We ran DD-r²SCAN on the Y-N pair (Y(Zr)–N(O)) in baddeleyite (zirconium oxide) (charge-state-specific ground-state geometry) (remark: the supercell may bias an open shell's anisotropy; not checked against measurements) and found that its lowest principal value of the elastic dipole (positive if it expands the crystal) (charge +3, Fermi level at the valence band top) is 10.3 eV, its middle principal value of the elastic dipole (positive if it expands the crystal) (charge +3, Fermi level at the valence band top) is 12.7 eV and its highest principal value of the elastic dipole (positive if it expands the crystal) (charge +3, Fermi level at the valence band top) is 21.6 eV. When the F-Be pair (F(O)–Be(Ga)) in β-gallia (charge 0, on the Ga site with 4 O at 1.84 to 1.87 Å and the O site with 3 Ga at 1.84 to 1.94 Å, atom: O with 1 Be at 1.61 Å and 3 Ga at 2.03 to 2.07 Å, 1.6 Å from the defect) is calculated with HSE06 ΔSCF on r²SCAN geometries (remark: such values missed their lab check), the core-level O 1s binding-energy shift (relative to the same site in the perfect crystal) is -0.34 eV and the core-level O 1s binding-energy shift (relative to the mean over O's sites in the perfect crystal) is -0.24 eV. We ran r²SCAN+rVV10 on a surface Co atom (bonded to 9 Co, and to Cl of the adsorbate; 0.1 Å above the adsorbate-free surface's top heavy atom; one of 4 alike) beside intact adsorbed ZrCl4 on bare Co(0001) (coverage 1.19 per nm²) and found that its shortest bond length Co-Co is 2.42 Å, its longest bond length Co-Co is 2.51 Å and its bond length Co-Cl (to the adsorbate) is 2.53 Å. When the reaction NH3* → NH2* + H* on Ru(0001) precovered with 2.9 CH2CHCH2 per nm² (1.02 nm² cell) is calculated with optB88-vdW//rev-vdW-DF2 (remark: the same calculation in rev-vdW-DF2 missed its lab check on clean surfaces' barriers; any barrier to entering the layer is left out), the energy of the transition state relative to the gas-phase reactant is 0.37 eV. We ran ωB97M-V//r²SCAN+rVV10 on the reaction HfCl3* + F* + SiCl4(g) → HfCl4* + SiFCl3(g) at a top Hf atom (originally bonded to 6 F) on HfF4(-111) (1.78 nm² cell) (remark: not checked against measurements; a state may be metastable) and found that its reaction energy of the ligand's uptake is 0.24 eV. When an O vacancy with added 2 H near the interface of amorphous HfO2 on monolayer WS2 (1.1 Å into the amorphous HfO2 from interface 1) is calculated with r²SCAN+rVV10 (remark: one site in one model; the defect moves or rebonds away from this site; a lower structure may be missing; the passivant doesn't stay bonded at the defect; not checked against measurements), the binding energy (positive if bound) relative to 2 free H atoms (Fermi level at the VBM of monolayer WS2) is 7.25 eV and the binding energy (positive if bound) relative to 2 free H atoms (Fermi level at mid-gap of monolayer WS2) is 5.54 eV. When the product complex of the gas-phase ligand exchange MoCl5 + Al(C2H5)3 → Mo(C2H5)Cl4 + Al(C2H5)2Cl (doublet) is calculated with r²SCAN-D4//ωB97X-D3(BJ) (remark: not checked against measurements), the enthalpy at 298 K relative to the separated reactants is -177.7 kJ/mol. We ran r²SCAN on the Si-Ca pair (Si(Y)–Ca(Y)) in cubic yttrium(III) oxide [Ia-3, cubic] (charge +1, C1 symmetry, local vibrational mode: the 3rd highest of 4, mainly a stretch of O-Si) (remark: its lab check passed, but had no case like this) and found that its harmonic wavenumber is 767 cm-1 and its harmonic wavenumber (³⁰Si in place of ²⁸Si at the defect's Si) is 759 cm-1. When layered hexagonal (held flat) AlN with Mg on 25% of the cation sites and Hf on 25% of the cation sites, with the dopants filling whole columns along c (Al₂₄Mg₁₂Hf₁₂N₄₈ periodic cell, no epitaxial constraint, relaxed lattice) is calculated with r²SCAN+rVV10 (remark: not checked against measurements), the energy relative to the wurtzite phase is 51.7 meV per formula unit. We ran PBEsol on Fe2 cluster adsorbed on monolayer MoSe₂ (prior to any reaction with the substrate) (remark: the same calculation in r2SCAN+rVV10 missed its lab check; rests on an intact structure that is metastable against reacting with the surface; the flat form isn't level) and found that its energy of the heaped or upright form less the flat-lying form is 0.16 eV. When a C atom (in CH3O; bonded to 3 H and O) of reacted MeOH (split into CH3O (on Hf) and H (on O)) on pristine surface of amorphous HfO₂ (at a coverage of 0.84/nm²) is calculated with r²SCAN ΔSCF on r²SCAN+rVV10 geometries (remark: not checked against measurements; one small patch, and a learned potential made the glass; other products may be lower), the core-level C 1s binding-energy shift (relative to C bonded to 3 H and O in gaseous MeOH) is -1.44 eV, the initial-state part of the C 1s shift (relative to C bonded to 3 H and O in gaseous MeOH) is 0.14 eV and the final-state (screening) part of the C 1s shift (relative to C bonded to 3 H and O in gaseous MeOH) is -1.58 eV. When N on O's site with added H near the interface of amorphous SiO2 on amorphous InGaZnO4 (1.3 Å into the amorphous SiO2 from interface 1) is calculated with r²SCAN (remark: one site in one model; the passivant doesn't stay bonded at the defect; not checked against measurements), the binding energy (positive if bound) relative to a free H atom (charge +1 before and after) is 4.67 eV. We ran RPBE-D3//r²SCAN+rVV10 on the HBr adsorption complex on OH-covered amorphous Ta₂O₅, with 4.7 OH groups/nm² (adsorbed as the whole molecule, 0.79 per square nanometre) (remark: not checked against measurements; one small patch, and a learned potential made the glass; the surface is metastable, as it has a lower form; at best metastable, as a reacted form is lower in r2SCAN+rVV10) and found that its adsorption energy (negative if bound) is -0.53 eV. When an O atom (bonded to 3 Ga; 3.24 Å from the defect) at an O vacancy holding one H (charge -1; as H on metal; the missing O was bonded to 3 In and 1 Ga; nearest metals In at 1.6 Å, Ga at 1.7 Å, In at 2.4 Å, In at 2.4 Å and Ga at 3.6 Å) in a-InGaO (In:Ga = 1:1) is calculated with r²SCAN (remark: not checked against measurements; a learned potential made the glass; metals trap two of the electrons, and in HSE06 such forms are almost never as stable as charge +1; without the cell's charged background, about 0.2 eV higher per unit of positive charge; with the core hole its sign may differ), the initial-state O 1s binding-energy shift (relative to its element's mean in the defect-free film) is 0.87 eV and the initial-state O 1s binding-energy shift (relative to the same atom without the defect) is -0.22 eV. When the reaction Mo((CH3)3CN)2(N(CH3)2)2* → Mo((CH3)3CN)2(N(CH3)2)* + N(CH3)2* on Mo(110) precovered with 14.3 Zn per nm² (1.75 nm² cell) is calculated with harmonic transition-state theory on rev-vdW-DF2 (remark: this method missed its lab check on clean surfaces' barriers; DFT didn't follow the whole path; may be too fast, as any rise to the separated fragments isn't counted), the log10 of the forward rate constant in s⁻¹ (200 °C) is 6.3, the log10 of the forward rate constant in s⁻¹ (300 °C) is 7.6, the log10 of the forward rate constant in s⁻¹ (400 °C) is 8.5 and the log10 of the reaction probability per collision from the gas (300 °C) is -5.1. When the reaction SiHI3* → SiHI2* + I* on Ni-terminated δ-Ni2Si(100) (axes b < a < c) precovered with 2.9 PF3 per nm² (1.05 nm² cell) is calculated with r²SCAN+rVV10//rev-vdW-DF2 (remark: not checked against measurements; the layer rearranges into a higher form than its reference, and a lower one may exist; an adsorbate has partly split; an adsorbed state may be short-lived), the reaction energy (each species adsorbed separately) is -1.00 eV. We ran r²SCAN on an O atom (bonded to 1 In and 3 Zn; 3.00 Å from the defect) at an O vacancy holding two H (charge +2; as one H on metal and a hydroxyl; the missing O was bonded to 3 In; nearest metals In at 1.9 Å, In at 2.3 Å, In at 2.7 Å, Zn at 3.3 Å and Zn at 3.4 Å) in a-InZnO (In:Zn = 1:1) (remark: not checked against measurements; a learned potential made the glass; includes a lasting rearrangement of the glass; without the cell's charged background, about 0.2 eV higher per unit of positive charge; with the core hole its sign may differ) and found that its initial-state O 1s binding-energy shift (relative to its element's mean in the defect-free film) is 0.03 eV and its initial-state O 1s binding-energy shift (relative to the same atom without the defect) is -0.25 eV. When a Si atom (bonded to 4 O) of intact adsorbed Si(OMe)4 on clean Cu(111) (at a coverage of 1.14/nm²) is calculated with r²SCAN on r²SCAN+rVV10 geometries (remark: the hole is probably overscreened in this small cell), the Bader charge of Si (with the core hole, counting its charge) is 3.37 e and the adsorbate's gain of Bader electrons with the core hole (which overstates the charge transfer) is 0.37. We ran r²SCAN on an O atom (bonded to 2 In, 1 Ga and 1 Zn; to 1 In, 1 Ga and 1 Zn without the defect; 3.23 Å from the defect) at interstitial H (charge +1; as a hydroxyl; nearest metals In at 2.6 Å, In at 2.7 Å, In at 2.7 Å, Zn at 2.9 Å and Ga at 2.9 Å) in a-InGaZnO (In:Ga:Zn = 5:1:6) (remark: such values missed their lab check; a learned potential made the glass; includes a lasting rearrangement of the glass) and found that its quadrupole coupling C_Q of ¹⁷O is -1.76 MHz and its field-gradient asymmetry η is 0.72. We ran optB88-vdW on rev-vdW-DF2 geometries on an ordered monolayer of the phosphonic acid C7H9O3P (R-PO(OH)2 → RPO3H* + ½ H2, R = benzyl) on clean Rh(111) (1-molecule cell, 3.22 molecules/nm²) (remark: this kind of calculation missed its lab check; such changes were mostly too negative; noisy by about 0.05 eV) and found that its change in work function on coating is -1.08 eV. We ran DD-r²SCAN on Pb on Zn's site in zinc-blende ZnSe [F-43m] (net spin 0 μB at charge +2 and 1 μB at charge +1) and found that its mass-weighted displacement ΔQ between the charge states (+2/+1) is 2.67 amu^½ Å and its largest displacement of an atom between the charge states (+2/+1) is 0.12 Å. When CH2C(C)CH adsorbed on Al-terminated D023-ZrAl3(110) is calculated with rev-vdW-DF2, the shortest bond from adsorbate C to surface Al is 2.02 Å, the shortest bond from adsorbate C to surface Zr is 2.25 Å, the longest C-C bond length within the adsorbate is 1.47 Å and the C-H bond length within the adsorbate is 1.10 Å. We ran ωB97M-V//r²SCAN+rVV10 on the reaction NiCl2(py)* + 2 H* (on O) → Ni vacancy holding 2 H + NiCl2(py)(g) (py = pyridine) at a top Ni atom (originally bonded to 5 O) on (100)-oriented NiO with a clean surface (1.38 nm^2 surface supercell) (remark: not checked against measurements) and found that its desorption energy of the etch product is 3.09 eV. We ran PBEsol on r²SCAN+rVV10 geometries on a polar Pca2_1 Hf₀.₅Zr₀.₅O₂(001) slab between the Ti faces of two TiN(111) electrodes shorted together (8 cation planes thick, ordered alloy, rock-salt TiN strained to fit the film, abrupt single-domain model, polarization counted from cubic fluorite, with 1/6 O removed for each outermost cation at its top interface) (remark: not checked against measurements; a band edge is near the Fermi level in r2SCAN+rVV10, so carriers may spill into the film; electrons in the film probably pin an interface's barrier; such voltages were far off in lab checks, mostly with the wrong sign) and found that its built-in voltage (top electron barrier minus bottom, at zero displacement field) is 0.02 V. When interstitial H near the interface of amorphous Al2O3 on bixbyite In2O3(001) (2.6 Å into the bixbyite In2O3 from interface 2, bonded to 1 O at charge +1, bonded to 1 Al + 1 In at charge -1, Fermi level at the VBM of bixbyite In2O3, against H2 molecules) is calculated with r²SCAN (remark: one site in one model; not checked against measurements), the formation energy (charge +1) is -2.00 eV and the formation energy (charge 0) is 2.49 eV. When Y_1 on Pd(111) is calculated with PBEsol, the distance to the nearest Pd atom (at its lowest site) is 2.53 Å, the height above the clean surface's outermost atom (at its lowest site) is 1.91 Å, the Bader charge (at its lowest site) is 1.47 e, the magnitude of its Hirshfeld spin moment (at its lowest site) is 0.00 μB and the energy in the hcp hollow less that in the fcc hollow is -0.087 eV. When Mo at a substitutional site in C (carbon) [Fd-3m, cubic] (charge -1, spin 1/2, about D2d symmetry, nucleus: C with 4 C at 1.50 to 1.56 Å, 2.57 Å from the atom with the most spin, mean of 4 alike) is calculated with HSE06, the principal ¹³C hyperfine value (smallest in size) is 45.5 MHz, the principal ¹³C hyperfine value (middle in size) is 45.7 MHz, the principal ¹³C hyperfine value (largest in size) is 52.3 MHz and the core-polarization part of the isotropic ¹³C hyperfine coupling is -1.02 MHz. We ran r²SCAN on HSE06 geometries on F on O's site next to a vacancy of O in θ-Al2O3 [C2/m] (charge 0, spin 1/2, on the O site with 3 Al at a mean 1.83 Å and the O site with 3 Al at a mean 1.79 Å, about C1 symmetry, nucleus: F with 3 Al at 1.92 to 2.14 Å, part of the defect, 2.14 Å from the atom with the most spin) (remark: in a test radical the isotropic part was over 25% off the all-electron value) and found that its isotropic ¹⁹F hyperfine coupling a is 328 MHz and its axial ¹⁹F hyperfine coupling b (A∥ = a + 2b) is 23.8 MHz. When an O atom (bonded to 3 In; 2.93 Å from the defect) at an O vacancy holding two H (charge +2; as one H on metal and a hydroxyl; the missing O was bonded to 3 In and 1 Ga; nearest metals In at 2.1 Å, Ga at 2.2 Å, In at 2.2 Å, In at 2.5 Å and In at 3.4 Å) in amorphous In-Ga oxide (In:Ga = 3:1) is calculated with LAK on r²SCAN geometries (remark: such values missed their lab check; a learned potential made the glass), the quadrupole coupling C_Q of ¹⁷O is 5.07 MHz. When the O-Zr pair (Oᵢ–Zr(Si)) in α-quartz silicon dioxide [P3₂21, trigonal] (N↑ − N↓ equivalent to 1 μB at q = +1 and 0 μB at q = 0) is calculated with r²SCAN (remark: it has rearranged away from the named sites; from an extrapolated curve; such values missed their lab check), the relaxation energy (charge +1, from the geometry of charge 0) is 1.44 eV. When the etch reaction ScF3(s) + CH3CN(g) → ScF3(CH3CN)(g) of bulk ScF₃ crystal [Pm-3m] is calculated with rev-vdW-DF2//r²SCAN+rVV10 (remark: only r2SCAN+rVV10 has a lab check's verdict), the overall reaction energy per atom removed is 2.04 eV. When the band of the antisymmetric Ga-C stretch of CH3 bonded to Ga (one mode per cell) at the reacting site after the step GaMe3 → GaMe2* + Me* on clean Ir(111) (supercell cross-section 1.0 nm²) is calculated with PBEsol (remark: the product may have lower forms), the mean length of the stretching bonds is 1.984 Å.